Calculated properties

* P2O3F4 (space group Pcca): DFT-HSE06 theoretical lowest direct bandgap 7.80 eV, theoretical band gap including spin-orbit coupling 7.80 eV
* TlAgUSe3 (space group Cmcm): DFT-HSE06 theoretical lowest direct bandgap 1.85 eV
* PbLa2F8 (space group C2/m): DFT-HSE06 theoretical lowest direct bandgap 7.01 eV, theoretical band gap including spin-orbit coupling 6.34 eV, theoretical min. direct gap (incl. SOC) 6.34 eV
* Ca4AsTe2Br (space group P2/m): r2SCAN+rVV10 theoretical lowest direct bandgap 1.20 eV, theoretical band gap including spin-orbit coupling 1.07 eV
* FrAmCl3 (space group I4/mcm): r2SCAN+rVV10 theoretical lowest direct bandgap 0.73 eV, theoretical band gap including spin-orbit coupling 0.09 eV
* BaCuBi (space group P63/mmc): DFT-HSE06 theoretical lowest direct bandgap 0.31 eV, theoretical band gap including spin-orbit coupling 0.00 eV
* TlCa2AcTe4 (space group P2/m): DFT-HSE06 theoretical lowest direct bandgap 1.68 eV, theoretical band gap including spin-orbit coupling 1.03 eV, theoretical min. direct gap (incl. SOC) 1.64 eV
* Na2LaYO4 (space group P2/m): DFT-HSE06 theoretical lowest direct bandgap 5.65 eV, theoretical band gap including spin-orbit coupling 5.27 eV